Computed values

| compound | space group | system | theory | formation enthalpy [eV atom⁻¹] |
|---|---|---|---|---|
| SrCu2Sb2 | P4/nmm | - | r2SCAN | -0.51 |
| ordered W0.5Mo0.5TeS | - | 2D sheet | PBE | -0.50 |